Crystal  System  Functional  Remark  Result
H_i at the TiC(111)/4H-SiC(000-1) interface  0.76·10¹⁴ at./cm²  r2SCAN  the reference site may not be converged; an idealized interface; this method failed its lab check on Si and Ge  segregation energy from bulk 4H-SiC -1.38 eV; E_seg (relative to bulk TiC) 0.18 eV
Si→S substitution at the NiSi(001)/Si(001) junction interface  1.12·10¹⁴ at./cm²  r2SCAN  a nearly equal site gives another shift; the contact is strongly strained; the reference site may not be converged; an idealized interface; this method failed its lab check  segregation energy relative to bulk silicon -2.12 eV; E_seg (relative to bulk NiSi) -1.69 eV; dopant energy difference (NiSi interior minus Si interior) -0.43 eV
P in place of Si at the interface of TiC(111) on 4H-SiC(0001)  3.05×10¹⁴ per cm²  r2SCAN  the reference site may not be converged; a lone dopant may differ; an idealized interface; this method failed its lab check on Si and Ge  segregation energy from bulk 4H-SiC -1.71 eV
oxygen at an interfacial interstitial position in the NiSi0.5Ge0.5(010)/Si0.5Ge0.5(001) contact  1.62·10¹⁴ at./cm²  r2SCAN  another sort of site lies lower; an idealized interface; this method failed its lab check  E_seg (relative to bulk Si0.5Ge0.5) -0.38 eV; E_seg (relative to bulk NiSi0.5Ge0.5) -2.77 eV; partition energy in NiSi0.5Ge0.5 relative to Si0.5Ge0.5 2.39 eV
Li (interstitial) at the boundary between the GaAs layer and the underlying Ge(001)  0.78·10¹⁴ at./cm²  r2SCAN  -  segregation energy relative to bulk germanium -0.09 eV; E_seg (relative to bulk GaAs) -0.25 eV
Ge in place of Si at the interface of SiO2 on Si(111), graded model  1.95×10¹⁴ per cm²  r2SCAN  an idealized interface; this method failed its lab check  segregation energy relative to bulk silicon -0.04 eV; electron potential energy step due to the dopant, SiO2 side minus Si side -0.02 eV
substitutional Pt on the Pd site at the Pd(001)/GaAs(001) interface  0.78·10¹⁴ at./cm²  r2SCAN  an idealized interface; this method failed its lab check on Si and Ge  segregation energy relative to bulk palladium 0.01 eV; change in n-type Schottky barrier height (doped − undoped) 0.01 eV
substitutional Y on the Ti site at the C49-TiSi2(021)/Si(110) interface  0.6·10¹⁴ at./cm²  r2SCAN  the contact is strongly strained; an idealized interface; this method failed its lab check  difference in dopant formation energy, interface minus bulk C49-TiSi2 -1.79 eV
substitutional Te on the Si site at the Ti5Si3(10-11)/Si(001) interface  1.69·10¹⁴ at./cm²  HSE06  the contact is strongly strained; a lone dopant may differ; an idealized interface; the same calculation in r2SCAN failed its lab check  segregation energy relative to bulk silicon -1.49 eV; E_seg (relative to bulk Ti5Si3) -0.63 eV
Bi substituting for As or P at the In0.5Ga0.5As/InP(001) interface  1.43·10¹⁴ at./cm²  HSE06  -  E_seg (relative to bulk InP) -0.07 eV; E_seg (relative to bulk In0.5Ga0.5As) 0.04 eV; partition energy in In0.5Ga0.5As relative to InP -0.12 eV; change in the band offsets of In0.5Ga0.5As relative to InP 0.00 eV
Ni_Pt substitutional defect at the interface between PtSi(110) and Si(111)  1.3·10¹⁴ at./cm²  HSE06  an idealized interface; the same calculation in r2SCAN failed its lab check  E_seg (relative to bulk PtSi) 0.15 eV; change in n-type Schottky barrier height (doped − undoped) 0.01 eV
Pt dopant on the interfacial Ni site of the NiSi2(001)/Si(001) contact  0.84·10¹⁴ at./cm²  r2SCAN  an idealized interface; this method failed its lab check  E_seg (relative to bulk NiSi2) -0.11 eV; change in n-type Schottky barrier height (doped − undoped) -0.03 eV
interstitial fluorine atom at the interface of In0.5Al0.5As grown on (001)-oriented InP  1.43·10¹⁴ at./cm²  r2SCAN  -  E_seg (relative to bulk InP) -0.59 eV; E_seg (relative to bulk In0.5Al0.5As) 0.00 eV; partition energy in In0.5Al0.5As relative to InP -0.59 eV
Te in place of As at the interface of Pt(001) on GaAs(001)  1.56×10¹⁴ per cm²  r2SCAN  the reference site may not be converged; a lone dopant may differ; an idealized interface; this method failed its lab check on Si and Ge  E_seg (relative to bulk GaAs) -1.25 eV
Te substituting for As or P at the In0.5Ga0.5P/GaAs(001) interface  0.78·10¹⁴ at./cm²  r2SCAN  -  E_seg (relative to bulk GaAs) -0.03 eV; E_seg (relative to bulk In0.5Ga0.5P) -0.01 eV
Be in place of In at the interface of Au(001) on InP(001)  1.43×10¹⁴ per cm²  HSE06  the reference site may not be converged; an idealized interface; the same calculation in r2SCAN failed its lab check on Si and Ge  E_seg (relative to bulk InP) -0.72 eV